Calculated properties

## Nb2ReWSe8 [Cm, no. 8]
HSE06+D3(BJ) results
remark: doubtful: the average over energy may be far from the value at the Fermi level itself, and can even change the other way
density of electronic states g(E) within roughly 0.4 eV on either side of the Fermi level: 0.226 states/eV per atom